We ran DFT-PBEsol on chalcopyrite lithium gallium selenide (carriers: holes, per-atom: 0.1) and found that its superconducting temperature with 0.1 holes per atom is 4.1 K, its superconducting temperature by anisotropic theory with 0.1 holes per atom is 4.5 K, its electron-phonon coupling λ with 0.1 holes per atom is 0.94 and its logarithmic mean energy of the phonons that couple with 0.1 holes per atom is 5.9 meV.